DFT results

[r2SCAN+rVV10] MoTe4Br [P-1]: field gradient Vzz (Mo) = -0.76 ×10²¹ V/m², field gradient's asymmetry (Mo) = 0.25, quadrupole coupling size (Mo) = 0.404 MHz, highest NQR line (Mo) = 0.120 MHz, field gradient Vzz (Br) = 17.6 ×10²¹ V/m², field gradient's asymmetry (Br) = 0.93
[r²SCAN] PtSr8Si2O14 [C2]: shear modulus = 40.9 GPa, Young's modulus = 107 GPa, Poisson ratio = 0.31, density = 5.35 g/cm³, hydrostatic bulk modulus = 91.0 GPa, universal anisotropy index = 0.65
[HSE06] gadolinium lutetium oxide (Gd7LuO12) [I2_12_12_1]: calculated least direct gap = 5.22 eV
[r2SCAN+rVV10] cerium plutonium iodide (Ce2PuI6) [C2/m]: net magnetic moment = 1.11 μB per atom
[r2SCAN+rVV10] sodium mercury arsenide (Na4HgAs2) [R-3m]: mean electron effective mass = 0.22 electron masses
[r²SCAN] PdPt3Au [C2/m]: resistivity times mean free path along worst axis = 15.2 ×10⁻¹⁶ Ω m²
[r2SCAN+U] barium vanadium fluoride (BaVF6) [P-1]: site moments (V) = 0.77 μB
[r2SCAN+rVV10 shifted to the HSE06 gap] rubidium magnesium arsenide (Rb2Mg5As4) [Cmcm]: refractive index at long wavelengths = 2.70, electronic permittivity = 7.26, refractive index at 589 nm = 3.10, birefringence at long wavelengths = 0.037, birefringence at 589 nm = 0.056, onset of direct absorption at 1 per μm = 2.17 eV
[r2SCAN+rVV10] lithium barium plutonium telluride (LiBaPuTe3) [Cmcm]: formation energy = -1.61 eV per atom
[r2SCAN+rVV10] YScTe2 [P-3m1]: volume = 27.3 Å³ per atom
[r²SCAN] ruthenium tin phosphide (Ru2SnP) [Pmmn]: field gradient Vzz (Ru) = 5.66 ×10²¹ V/m², field gradient's asymmetry (Ru) = 0.54, quadrupole coupling size (Ru) = 62.9 MHz, highest NQR line (Ru) = 18.0 MHz, field gradient Vzz (Sn) = -16.7 ×10²¹ V/m², field gradient's asymmetry (Sn) = 0.12
[r²SCAN] InB3O6 [C2]: elastic constant (C46) = -4.1 GPa